Computed values

crystal & space group & functional & remark & formation enthalpy [eV/atom] \\
\hline
cubic SnRbCsBr$_6$ & F$\bar{4}$3m, no. 216 & GGA-PBEsol & - & -1.39 \\
tetragonal Ga$_2$AgRhLa & P4/nmm, no. 129 & HSE06 & doubtful: it includes the strain energy of another functional's geometry & -0.71 \\
Ta3W2Mo2 & P-1 & GGA-PBEsol & - & -0.09 \\
rhombohedral Te$_2$Se & R3m, no. 160 & HSE06+D3(BJ) & doubtful: it includes the strain energy of another functional's geometry & 0.10 \\
orthorhombic YB$_2$C & Pbam, no. 55 & MS-PBEl & doubtful: it includes the strain energy of another functional's geometry & -0.57 \\
tetragonal La$_2$Mg$_2$Sb$_2$N & I4/mmm, no. 139 & PET-OMAD-S (machine-learned potential) & - & -1.01 \\
Mg5Zn4Al4 & I4/m & PET-OMAD-S (machine-learned potential) & - & -0.04 \\
monoclinic Ti$_4$Mg$_4$SrBaO$_{14}$ & Cm, no. 8 & r²SCAN & - & -3.21 \\
Ca2Co5Ge4 & C2/m & PET-OMat-S (machine-learned potential) & - & -0.34 \\
orthorhombic Sr$_3$SiCl$_2$ & Immm, no. 71 & r²SCAN+D3(BJ) & - & -1.68 \\
monoclinic Ga$_2$AlLi$_3$O$_6$ & Cm, no. 8 & MACE-MPA-0 (machine-learned potential) & - & -2.19 \\
monoclinic ScGa$_3$Y$_2$N$_6$ & C2, no. 5 & PET-MAD-S 1.6 (machine-learned potential) & - & -1.04 \\
La3BiIn4O12 & Pm & SevenNet-0 (machine-learned potential) & - & -2.26 \\
hexagonal W$_4$TaZr & P6$_3$mc, no. 186 & HSE06 & - & -0.03 \\
TaTi3P4 & C2 & r²SCAN & - & -1.07 \\
monoclinic CoGdC$_2$ & Cc, no. 9 & BEEF-vdW & doubtful: it includes the strain energy of another functional's geometry & -0.36 \\
Ag4Al3GaS8 & C2 & PBEsol+D3 & doubtful: it includes the strain energy of another functional's geometry & -0.83 \\
CsIrS2 & P63/mmc & PET-MAD-S 1.6 (machine-learned potential) & - & -0.82 \\
Pd8SnAs2 & P-1 & BEEF-vdW & doubtful: it includes the strain energy of another functional's geometry & -0.37 \\
monoclinic CdZnBa$_2$O$_2$S$_2$ & Cm, no. 8 & r²SCAN & doubtful: it includes the strain energy of another functional's geometry & -1.96 \\
monoclinic Zn$_3$Sr & C2/m, no. 12 & GGA-PBEsol & doubtful: it relaxed to a cell whose proportions differ from the given one's by over 8% & -0.18 \\
cubic PbSO & P2$_1$3, no. 198 & SevenNet-0 (machine-learned potential) & - & -0.27 \\
rhombohedral RuFeBa$_3$O$_8$ & R3m, no. 160 & MS-B86bl & doubtful: it includes the strain energy of another functional's geometry & -1.82 \\
HfZr3Nb2V2N8 & P1 & SOGGA & - & -1.57 \\
tetragonal Hf$_2$SiGeO$_8$ & I$\bar{4}$m2, no. 119 & LDA & doubtful: it includes the strain energy of another functional's geometry & -3.31 \\
tetragonal Ga$_3$CuGd & I4mm, no. 107 & r²SCAN & doubtful: it includes the strain energy of another functional's geometry & -0.53 \\
In2CdGeSe4 & I-42m & rev-vdW-DF2 & - & -0.37 \\
orthorhombic GaZn$_2$LaGe & Imm2, no. 44 & PET-MAD-S 1.6 (machine-learned potential) & - & -0.55 \\
tetragonal CoIrTi$_4$ & P4/mmm, no. 123 & GGA-PBEsol & - & -0.51 \\
Mg5YAg6 & P2/m & BEEF-vdW & - & -0.22 \\
orthorhombic Fe$_2$Ti$_3$ZrAs$_3$ & Amm2, no. 38 & r²SCAN & - & -0.76 \\
tetragonal Nb$_2$Ti$_3$ & I4/mmm, no. 139 & r²SCAN+D3(BJ) & - & 0.08 \\